- ZrRuAg2 (#139): HSE06 theoretical band gap 0.00 eV